Computed values

compound & space group & functional & remark & calculated lowest direct bandgap [eV] \\
\hline
orthorhombic BaHo2O5Zn & Pnma & BLYP & 4f levels left out & 3.15 \\